crystal, space group, case, method, remark, result
monoclinic ZrO₂, "P2₁/c, monoclinic", "pair made of N incorporated on the O sublattice and Ti incorporated on the Zr sublattice (NO–TiZr), charge +3, on the O site with 3 Zr at 2.05 to 2.16 Å, atom: O with 1 N at 1.46 Å, 1 Ti at 1.98 Å and 2 Zr at 2.43 to 2.75 Å, 1.5 Å from the defect", DFT (r2SCAN), -, ground-state Bader charge of O -0.84 e; shift in the QTAIM atomic charge of O from its value in the defect-free crystal 0.46 e
monoclinic HfO₂, -, "pair made of In incorporated on the Hf sublattice and Zr incorporated on the Hf sublattice (InHf–ZrHf), charge state -1", DFT (r2SCAN), -, Bader charge of one O atom 2.9 Å from the defect center (higher value of the 2 types at that distance) -1.30 e; q_Bader(O) averaged over 2 atoms 3.0 Å from the defect center -1.32 e; net Bader charge of one hafnium atom located 3.1 Å from the centre of the defect 2.64 e; net Bader charge of one oxygen atom located 3.3 Å from the centre of the defect -1.35 e; net Bader charge of one oxygen atom located 3.7 Å from the centre of the defect -1.33 e; net Bader charge of one oxygen atom located 3.8 Å from the centre of the defect -1.36 e
"hydroxylated α-cristobalite SiO₂(101) (single silanols, 4.9 OH/nm²)", -, "surface O atom (bonded to Si, and to Ga of the adsorbate; 0.3 Å below the adsorbate-free surface's top heavy atom) beside the adsorbed product of the step O-Ga(NMe2)2* + H → O-Ga(NMe2)* + HNMe2 (earlier: Ga(NMe2)3 monomer binds at O-H and loses NMe2 as HNMe2), coverage 0.61 × 10¹⁴ cm⁻²", r2SCAN on r2SCAN+rVV10 geometries, the product may have lower forms, "ground-state Bader charge of O -1.48 e; net Bader charge of the core-ionized oxygen atom, core-hole charge included -0.85 e"